Computed values

We ran DFT-r2SCAN on La2Pd12P7 (space group P-3) and found that its orbital-resolved DOS at E$_{F}$ for La 5d (eV⁻¹ per La atom) is 0.52, its orbital-resolved DOS at E$_{F}$ for La 4f (eV⁻¹ per La atom) is 0.080, its orbital-resolved DOS at E$_{F}$ for Pd 4d (eV⁻¹ per Pd atom) is 0.36 and its orbital-resolved DOS at E$_{F}$ for P 3p (eV⁻¹ per P atom) is 0.47.
We ran DFT-r2SCAN on Co$_{2}$C (space group No. 58) and found that its orbital-resolved DOS at E$_{F}$ for Co 3d (eV⁻¹ per Co atom) is 0.64 and its orbital-resolved DOS at E$_{F}$ for C 2p (eV⁻¹ per C atom) is 0.049.
We ran DFT-r2SCAN on EuNi$_{2}$Ge$_{2}$ (space group No. 139) and found that its orbital-resolved DOS at E$_{F}$ for Eu 5d (eV⁻¹ per Eu atom) is 0.57, its orbital-resolved DOS at E$_{F}$ for Eu 4f (eV⁻¹ per Eu atom) is 1.07, its orbital-resolved DOS at E$_{F}$ for Ni 3d (eV⁻¹ per Ni atom) is 0.80, its orbital-resolved DOS at E$_{F}$ for Ge 4s (eV⁻¹ per Ge atom) is 0.039 and its orbital-resolved DOS at E$_{F}$ for Ge 4p (eV⁻¹ per Ge atom) is 0.42.
When ScHf3V8 (space group Cm) is calculated with DFT-r2SCAN, the orbital-resolved DOS at E$_{F}$ for Sc 3d (eV⁻¹ per Sc atom) is 1.09, the orbital-resolved DOS at E$_{F}$ for Hf 5d (eV⁻¹ per Hf atom) is 1.07 and the orbital-resolved DOS at E$_{F}$ for V 3d (eV⁻¹ per V atom) is 0.95.
When Mg$_{14}$MnBi (space group No. 38) is calculated with DFT-r2SCAN, the orbital-resolved DOS at E$_{F}$ for Mn 3d (eV⁻¹ per Mn atom) is 0.57, the orbital-resolved DOS at E$_{F}$ for Bi 6s (eV⁻¹ per Bi atom) is 0.013 and the orbital-resolved DOS at E$_{F}$ for Bi 6p (eV⁻¹ per Bi atom) is 0.34.
When CaMgGa (space group No. 62) is calculated with DFT-r2SCAN, the orbital-resolved DOS at E$_{F}$ for Ca 3d (eV⁻¹ per Ca atom) is 0.54, the orbital-resolved DOS at E$_{F}$ for Ga 4s (eV⁻¹ per Ga atom) is 0.025 and the orbital-resolved DOS at E$_{F}$ for Ga 4p (eV⁻¹ per Ga atom) is 1.20.
When La$_{7}$GeN$_{5}$ (space group No. 63) is calculated with DFT-r2SCAN, the orbital-resolved DOS at E$_{F}$ for La 5d (eV⁻¹ per La atom) is 0.44, the orbital-resolved DOS at E$_{F}$ for La 4f (eV⁻¹ per La atom) is 0.046, the orbital-resolved DOS at E$_{F}$ for Ge 4s (eV⁻¹ per Ge atom) is 0.007, the orbital-resolved DOS at E$_{F}$ for Ge 4p (eV⁻¹ per Ge atom) is 0.30 and the orbital-resolved DOS at E$_{F}$ for N 2p (eV⁻¹ per N atom) is 0.037.
We ran DFT-r2SCAN on La$_{2}$Ni$_{5}$Pt$_{5}$ (space group No. 47) and found that its orbital-resolved DOS at E$_{F}$ for La 5d (eV⁻¹ per La atom) is 0.22, its orbital-resolved DOS at E$_{F}$ for La 4f (eV⁻¹ per La atom) is 0.044, its orbital-resolved DOS at E$_{F}$ for Ni 3d (eV⁻¹ per Ni atom) is 0.87 and its orbital-resolved DOS at E$_{F}$ for Pt 5d (eV⁻¹ per Pt atom) is 0.37.
We ran DFT-r2SCAN on La2Ag4Zn5 (space group Fmmm) and found that its orbital-resolved DOS at E$_{F}$ for La 5d (eV⁻¹ per La atom) is 1.09, its orbital-resolved DOS at E$_{F}$ for La 4f (eV⁻¹ per La atom) is 0.12, its orbital-resolved DOS at E$_{F}$ for Ag 4d (eV⁻¹ per Ag atom) is 0.041 and its orbital-resolved DOS at E$_{F}$ for Zn 3d (eV⁻¹ per Zn atom) is 0.007.
When AuSn$_{4}$ (space group No. 88) is calculated with DFT-r2SCAN, the orbital-resolved DOS at E$_{F}$ for Au 5d (eV⁻¹ per Au atom) is 0.11, the orbital-resolved DOS at E$_{F}$ for Sn 5s (eV⁻¹ per Sn atom) is 0.11 and the orbital-resolved DOS at E$_{F}$ for Sn 5p (eV⁻¹ per Sn atom) is 0.40.
We ran DFT-r2SCAN on AgZr4S8 (space group R-3m) and found that its orbital-resolved DOS at E$_{F}$ for Ag 4d (eV⁻¹ per Ag atom) is 0.046, its orbital-resolved DOS at E$_{F}$ for Zr 4d (eV⁻¹ per Zr atom) is 0.99 and its orbital-resolved DOS at E$_{F}$ for S 3p (eV⁻¹ per S atom) is 0.12.
We ran DFT-r2SCAN on Nb3VW4 (space group P4/mmm) and found that its orbital-resolved DOS at E$_{F}$ for Nb 4d (eV⁻¹ per Nb atom) is 0.43, its orbital-resolved DOS at E$_{F}$ for V 3d (eV⁻¹ per V atom) is 0.81 and its orbital-resolved DOS at E$_{F}$ for W 5d (eV⁻¹ per W atom) is 0.56.
When Hf$_{3}$Rh$_{2}$Ga$_{3}$ (space group No. 189) is calculated with DFT-r2SCAN, the orbital-resolved DOS at E$_{F}$ for Hf 5d (eV⁻¹ per Hf atom) is 0.56, the orbital-resolved DOS at E$_{F}$ for Rh 4d (eV⁻¹ per Rh atom) is 0.34, the orbital-resolved DOS at E$_{F}$ for Ga 4s (eV⁻¹ per Ga atom) is 0.033 and the orbital-resolved DOS at E$_{F}$ for Ga 4p (eV⁻¹ per Ga atom) is 0.30.
We ran DFT-r2SCAN on Ti$_{6}$RhZn$_{5}$ (space group No. 71) and found that its orbital-resolved DOS at E$_{F}$ for Ti 3d (eV⁻¹ per Ti atom) is 0.84, its orbital-resolved DOS at E$_{F}$ for Rh 4d (eV⁻¹ per Rh atom) is 0.65 and its orbital-resolved DOS at E$_{F}$ for Zn 3d (eV⁻¹ per Zn atom) is 0.010.
We ran DFT-r2SCAN on TiV$_{2}$Sn (space group No. 131) and found that its orbital-resolved DOS at E$_{F}$ for Ti 3d (eV⁻¹ per Ti atom) is 1.03, its orbital-resolved DOS at E$_{F}$ for V 3d (eV⁻¹ per V atom) is 0.62, its orbital-resolved DOS at E$_{F}$ for Sn 5s (eV⁻¹ per Sn atom) is 0.011 and its orbital-resolved DOS at E$_{F}$ for Sn 5p (eV⁻¹ per Sn atom) is 0.13.
When ScRh$_{5}$In$_{4}$ (space group No. 123) is calculated with DFT-r2SCAN, the orbital-resolved DOS at E$_{F}$ for Sc 3d (eV⁻¹ per Sc atom) is 0.30, the orbital-resolved DOS at E$_{F}$ for Rh 4d (eV⁻¹ per Rh atom) is 0.67, the orbital-resolved DOS at E$_{F}$ for In 5s (eV⁻¹ per In atom) is 0.021 and the orbital-resolved DOS at E$_{F}$ for In 5p (eV⁻¹ per In atom) is 0.24.